{"compound": "silicon disulfide", "space_group": "I4/mcm, #140", "method": "r²SCAN+D4", "lowest photon energy hν with α ≥ 10 μm⁻¹ [eV]": 4.607, "reflectance (589 nm) [%]": 13.41, "refractive index at a wavelength of 589 nm": 2.155, "imaginary part of the refractive index at 589 nm": 0.000, "refractive index at a wavelength of 193 nm": 2.217, "imaginary part of the refractive index at 193 nm": 1.494}
{"compound": "HgBaKSb", "space_group": "F-43m, #216", "method": "TASK", "lowest photon energy hν with α ≥ 10 μm⁻¹ [eV]": 1.966, "reflectance (589 nm) [%]": 49.63, "refractive index at a wavelength of 589 nm": 5.149, "refractive index at a wavelength of 193 nm": 2.031, "imaginary part of the refractive index at 193 nm": 0.846}
{"compound": "CsCuC2", "space_group": "P4/mmm", "system": "on the lattice of RbCuC2", "method": "r2SCAN", "lowest photon energy hν with α ≥ 10 μm⁻¹ [eV]": 2.376, "reflectance (589 nm) [%]": 16.33, "refractive index at a wavelength of 589 nm": 2.282, "imaginary part of the refractive index at 589 nm": 0.372, "refractive index at a wavelength of 193 nm": 1.647, "imaginary part of the refractive index at 193 nm": 0.258}
{"compound": "AgBaPSe4", "space_group": "I-4, #82", "system": "on the lattice of BaAgPS4", "method": "PBEsol", "remark": "doubtful: it relaxed to a cell whose proportions differ from the given one's by over 8%", "lowest photon energy hν with α ≥ 10 μm⁻¹ [eV]": 1.623, "reflectance (589 nm) [%]": 25.54, "refractive index at a wavelength of 589 nm": 2.736, "imaginary part of the refractive index at 589 nm": 0.860, "refractive index at a wavelength of 193 nm": 2.031, "imaginary part of the refractive index at 193 nm": 1.438}
{"compound": "C40 tungsten disilicide", "method": "M06-2X", "lowest photon energy hν with α ≥ 10 μm⁻¹ [eV]": 3.494, "reflectance (589 nm) [%]": 37.84, "refractive index at a wavelength of 589 nm": 4.196, "imaginary part of the refractive index at 589 nm": 0.000, "refractive index at a wavelength of 193 nm": 4.095, "imaginary part of the refractive index at 193 nm": 2.390, "experimental value": "WSi2 (C11b, I4/mmm): refractive index = 1.073 (single crystal, at 193.7 nm, along c, reflectivity and ellipsometry)"}
{"compound": "Zr3HfO8", "space_group": "I-42m, #121", "method": "r2SCAN", "lowest photon energy hν with α ≥ 10 μm⁻¹ [eV]": 5.041, "reflectance (589 nm) [%]": 15.21, "refractive index at a wavelength of 589 nm": 2.279, "imaginary part of the refractive index at 589 nm": 0.000, "refractive index at a wavelength of 193 nm": 2.963, "imaginary part of the refractive index at 193 nm": 0.976}
{"compound": "wurtzite-derived Mg2PN3", "system": "+1.5% uniaxial strain along [001], other dimensions held", "method": "PBEsol", "lowest photon energy hν with α ≥ 10 μm⁻¹ [eV]": 4.876, "reflectance (589 nm) [%]": 13.71, "refractive index at a wavelength of 589 nm": 2.176, "imaginary part of the refractive index at 589 nm": 0.000, "refractive index at a wavelength of 193 nm": 2.551, "imaginary part of the refractive index at 193 nm": 0.943}
{"compound": "InAl5SbAs5", "space_group": "P3m1", "system": "at 4 GPa", "method": "HSE06", "lowest photon energy hν with α ≥ 10 μm⁻¹ [eV]": 3.363, "reflectance (589 nm) [%]": 26.55, "refractive index at a wavelength of 589 nm": 3.126, "imaginary part of the refractive index at 589 nm": 0.011, "refractive index at a wavelength of 193 nm": 1.796, "imaginary part of the refractive index at 193 nm": 2.879}
{"compound": "In2F3", "space_group": "C2/m", "method": "PBEsol", "lowest photon energy hν with α ≥ 10 μm⁻¹ [eV]": 2.257, "reflectance (589 nm) [%]": 20.84, "refractive index at a wavelength of 589 nm": 2.625, "imaginary part of the refractive index at 589 nm": 0.351, "refractive index at a wavelength of 193 nm": 1.241, "imaginary part of the refractive index at 193 nm": 0.778}
{"compound": "chalcopyrite magnesium silicon arsenide", "system": "+0.75% shear strain between [100] and [001]", "method": "GW (G0W0@r²SCAN)", "lowest photon energy hν with α ≥ 10 μm⁻¹ [eV]": 2.957, "reflectance (589 nm) [%]": 28.18, "refractive index at a wavelength of 589 nm": 3.264, "imaginary part of the refractive index at 589 nm": 0.001, "refractive index at a wavelength of 193 nm": 1.777, "imaginary part of the refractive index at 193 nm": 2.443}
{"compound": "Cu2SiSe3", "space_group": "Cc", "method": "HSE06", "lowest photon energy hν with α ≥ 10 μm⁻¹ [eV]": 2.081, "reflectance (589 nm) [%]": 31.65, "refractive index at a wavelength of 589 nm": 3.496, "imaginary part of the refractive index at 589 nm": 0.497, "refractive index at a wavelength of 193 nm": 2.330, "imaginary part of the refractive index at 193 nm": 1.505}
{"compound": "IrCo3Ti4P4", "space_group": "P-43m, #215", "method": "HSE06", "lowest photon energy hν with α ≥ 10 μm⁻¹ [eV]": 2.879, "reflectance (589 nm) [%]": 37.80, "refractive index at a wavelength of 589 nm": 4.193, "refractive index at a wavelength of 193 nm": 1.560, "imaginary part of the refractive index at 193 nm": 2.495}
{"compound": "SrPbMgH6", "space_group": "P3m1", "method": "PBEsol", "lowest photon energy hν with α ≥ 10 μm⁻¹ [eV]": 2.603, "reflectance (589 nm) [%]": 31.85, "refractive index at a wavelength of 589 nm": 3.587, "imaginary part of the refractive index at 589 nm": 0.108, "refractive index at a wavelength of 193 nm": 1.479, "imaginary part of the refractive index at 193 nm": 1.777}
{"compound": "ZnPd3O6", "space_group": "Cmmm, #65", "system": "-1.5% uniaxial strain along [010], other dimensions held", "method": "PBEsol", "lowest photon energy hν with α ≥ 10 μm⁻¹ [eV]": 1.358, "reflectance (589 nm) [%]": 47.40, "refractive index at a wavelength of 589 nm": 3.898, "imaginary part of the refractive index at 589 nm": 2.378, "refractive index at a wavelength of 193 nm": 1.467, "imaginary part of the refractive index at 193 nm": 1.637}
{"compound": "Al2Te3", "space_group": "I41md", "method": "r2SCAN", "lowest photon energy hν with α ≥ 10 μm⁻¹ [eV]": 3.191, "reflectance (589 nm) [%]": 22.35, "refractive index at a wavelength of 589 nm": 2.793, "imaginary part of the refractive index at 589 nm": 0.000, "refractive index at a wavelength of 193 nm": 1.629, "imaginary part of the refractive index at 193 nm": 2.264}
{"compound": "SbGaO2Se", "space_group": "P4mm", "system": "+0.75% biaxial strain in the (001) plane", "method": "r2SCAN", "lowest photon energy hν with α ≥ 10 μm⁻¹ [eV]": 2.518, "reflectance (589 nm) [%]": 30.59, "refractive index at a wavelength of 589 nm": 3.470, "imaginary part of the refractive index at 589 nm": 0.127, "refractive index at a wavelength of 193 nm": 1.818, "imaginary part of the refractive index at 193 nm": 1.840}
{"compound": "Cd3BeSe2Te2", "space_group": "Pmm2, #25", "system": "on the lattice of BeHg3Se2Te2", "method": "PBEsol", "lowest photon energy hν with α ≥ 10 μm⁻¹ [eV]": 2.106, "reflectance (589 nm) [%]": 29.04, "refractive index at a wavelength of 589 nm": 3.264, "imaginary part of the refractive index at 589 nm": 0.468, "refractive index at a wavelength of 193 nm": 1.606, "imaginary part of the refractive index at 193 nm": 2.147}
{"compound": "BaAgAsO4", "space_group": "P-42c", "system": "on the lattice of BaAgPO4", "method": "r2SCAN", "lowest photon energy hν with α ≥ 10 μm⁻¹ [eV]": 5.202, "reflectance (589 nm) [%]": 8.217, "refractive index at a wavelength of 589 nm": 1.804, "imaginary part of the refractive index at 589 nm": 0.000, "refractive index at a wavelength of 193 nm": 2.088, "imaginary part of the refractive index at 193 nm": 0.445}
{"compound": "AuCl3", "space_group": "P21/c", "system": "+2.25% biaxial strain in the (001) plane, other dimensions held", "method": "rev-vdW-DF2", "lowest photon energy hν with α ≥ 10 μm⁻¹ [eV]": 1.559, "reflectance (589 nm) [%]": 24.22, "refractive index at a wavelength of 589 nm": 2.085, "imaginary part of the refractive index at 589 nm": 1.220, "refractive index at a wavelength of 193 nm": 2.013, "imaginary part of the refractive index at 193 nm": 0.211}
{"compound": "cubic perovskite potassium niobate", "system": "+3% uniaxial strain along [001]", "method": "AK13", "lowest photon energy hν with α ≥ 10 μm⁻¹ [eV]": 2.658, "reflectance (589 nm) [%]": 20.90, "refractive index at a wavelength of 589 nm": 2.684, "imaginary part of the refractive index at 589 nm": 0.000, "refractive index at a wavelength of 193 nm": 1.606, "imaginary part of the refractive index at 193 nm": 0.760, "experimental value": "unstrained KNbO3 (Amm2): refractive index = 2.2 (single crystal, at 633 nm)"}
{"compound": "ZnSr3O4", "space_group": "Amm2, #38", "system": "on the lattice of Ba3ZnO4", "method": "r2SCAN", "lowest photon energy hν with α ≥ 10 μm⁻¹ [eV]": 3.076, "reflectance (589 nm) [%]": 11.94, "refractive index at a wavelength of 589 nm": 2.052, "imaginary part of the refractive index at 589 nm": 0.071, "refractive index at a wavelength of 193 nm": 1.677, "imaginary part of the refractive index at 193 nm": 0.988}
{"compound": "Sr5Ge3O8", "space_group": "I4mm, #107", "method": "r2SCAN", "lowest photon energy hν with α ≥ 10 μm⁻¹ [eV]": 2.482, "reflectance (589 nm) [%]": 21.39, "refractive index at a wavelength of 589 nm": 2.717, "imaginary part of the refractive index at 589 nm": 0.092, "refractive index at a wavelength of 193 nm": 1.977, "imaginary part of the refractive index at 193 nm": 1.054}
{"compound": "HfLaSbO6", "space_group": "P312, #149", "system": "-0.5% biaxial strain in the (11-20) plane", "method": "PBEsol0", "lowest photon energy hν with α ≥ 10 μm⁻¹ [eV]": 6.655, "reflectance (589 nm) [%]": 9.025, "refractive index at a wavelength of 589 nm": 1.859, "imaginary part of the refractive index at 589 nm": 0.000, "refractive index at a wavelength of 193 nm": 2.320, "imaginary part of the refractive index at 193 nm": 0.052}
{"compound": "PtHfSr2O6", "space_group": "Fm-3m, #225", "system": "at 5 GPa", "method": "PBEsol", "lowest photon energy hν with α ≥ 10 μm⁻¹ [eV]": 4.225, "reflectance (589 nm) [%]": 16.25, "refractive index at a wavelength of 589 nm": 2.351, "imaginary part of the refractive index at 589 nm": 0.001, "refractive index at a wavelength of 193 nm": 2.842, "imaginary part of the refractive index at 193 nm": 1.486}